First-principles data

1. polar orthorhombic (Pca21) ZrO2 with Al on 12.5% of the cation sites and compensating vacancies on 3.12% of the O sites, with the dopants filling adjacent cation planes in turn, normal to the polar phase's a axis, stress-free, Zr28Al4O62 cell, uniform polarization reversal with oxygen crossing the cation planes, through Pbcm: GGA-PBEsol (remark: the same calculation in r2SCAN+rVV10 missed its lab check; the polar phase is strongly distorted; real films switch at far lower fields) intrinsic coercive field from the path's steepest slope (forward) 24.0 MV/cm, intrinsic coercive field from the path's steepest slope (backward) 13.8 MV/cm
2. Mo (Im3̄m), interstitial-substitutional O-P pair (P on the Mo site), 108 atoms in the defect-free supercell: r²SCAN (remark: not checked against measurements; the interaction reaches far, so further shells and periodic images may matter; only an order of magnitude, with no vibrational entropy) log10 of the equilibrium pairing constant (the pairs' concentration over the product of the lone atoms', all per host atom, in dilute solution at 100 °C) 10.7, log10 of the equilibrium pairing constant (the pairs' concentration over the product of the lone atoms', all per host atom, in dilute solution at 400 °C) 6.2
3. sapphire (Al₂O₃), Zr(Al)-F(O), charge +1, spin 1/2, about C1 symmetry, nucleus: F with 2 Al at 1.79 to 1.98 Å and 1 Zr at 2.12 Å, part of the defect, 2.12 Å from the atom with the most spin: HSE net spin on the atom (in its Voronoi cell) 0.076 electrons, net s spin on the atom (in its PAW sphere) 0.001 electrons, net p spin on the atom (in its PAW sphere) 0.018 electrons
4. initially clean Ir(100) after adsorption of 6.8 O atoms per nm², reaction H2O(g) → O(surface) + H2(g), simulation cell with a 1.18 nm² cross-section parallel to the surface: RPBE//r2SCAN+rVV10 (remark: r2SCAN+rVV10 missed its lab check) mean reaction energy (from zero up to this coverage) 0.70 eV
5. a-In–Ga–Zn–O with cation ratio In:Ga:Zn = 5:1:3, Zn atom (bonded to 5 O at 2.02 to 2.17 Å), defect-free, melt-quenched sample 6: HSE06 on r2SCAN geometries (remark: such values missed their lab check; a learned potential made the glass) quadrupole coupling C_Q of ⁶⁷Zn 15.2 MHz
6. fluorinated monoclinic HfO₂(001) with 7.6 × 10¹⁴ bridging F atoms/cm², F atom (bonded to Si, and to Hf of the surface; one of 2 alike) of intact adsorbed SiF4, coverage = 0.95/nm2: r2SCAN on r2SCAN+rVV10 geometries (remark: one of several forms of this termination; the surface is metastable, as it has a lower form; at best metastable, as a reacted form is lower) Bader charge of F (ground state) -0.80 e, Bader charge of F (with the core hole, counting its charge) -0.02 e, adsorbate's gain of Bader electrons with the core hole (which overstates the charge transfer) 0.17, range of the initial-state F 1s shifts over the like atoms (highest less lowest) 0.22 eV
7. solid Fe(C12H13)(C5H5) (C12H13 has SMILES C1=CC(CCc2ccc[cH-]2)=CC1), disordered molecular crystal modeled as ordered, space group P21/c, 4 formula units in the primitive cell: r2SCAN-D4//rev-vdW-DF2 (remark: the same calculation in rev-vdW-DF2 missed its lab check on differences between like compounds) static sublimation energy (no vibrations) 113.4 kJ/mol, sublimation enthalpy at 298 K (estimated as the static energy minus 2RT) 108.4 kJ/mol, D4 dispersion part of the static sublimation energy 73.6 kJ/mol
8. bare (0001)-oriented Ru, band of the rock of CH3 bonded to Al (the lower in wavenumber of 2 such; one mode per cell) at the reacting site after the step AlMe2(OiPr) → AlMe(OiPr)* + Me*, cell covering 1.0 square nanometres: rev-vdW-DF2 (remark: not checked against measurements; the product may have lower forms) infrared intensity (per cell, field normal to the surface) 0.3 km/mol
9. one Cd atom on free-standing monolayer 1T-HfS2 with one S vacancy in the upper face, where it lands from above: r2SCAN+rVV10 (remark: this method missed its lab check) height above the sheet's mid-plane 1.97 Å
10. Ge(100)-(2×1), with one SH and one H on each dimer, and every SH on the same side of the row, band of the Ge-H stretch of GeH bonded to three Ge (4 modes per cell) at the reacting site before the step S-H* + HfCl4 → S-HfCl3* + HCl, 1.3 nm² cell: rev-vdW-DF2 (remark: not checked against measurements) infrared intensity (per cell, field normal to the surface) 40 km/mol
11. gas-phase dissociative electron attachment e⁻ + Ga(NH2)(NHtBu)2 → Ga(NHtBu)2 + NH2⁻: ωB97M-V//ωB97X-D3(BJ) (remark: not checked against measurements) thermochemical threshold energy at 0 K 3.12 eV
12. amorphous indium gallium oxide with an atomic In:Ga ratio of 1:5, O atom (bonded to 1 In and 2 Ga; 3.72 Å from the defect) at an O vacancy with one H 3.0 Å away (charge -1; as H on metal; the missing O was bonded to 3 Ga; the metals nearest to the vacant site are Ga at 1.4 Å, Ga at 1.7 Å, Ga at 2.2 Å, Ga at 3.5 Å and Ga at 3.5 Å): HSE06 on r2SCAN geometries (remark: such values missed their lab check; a learned potential made the glass; metals trap two of the electrons, and in HSE06 such forms are almost never as stable as charge +1; includes a lasting rearrangement of the glass) quadrupole coupling C_Q of ¹⁷O 4.38 MHz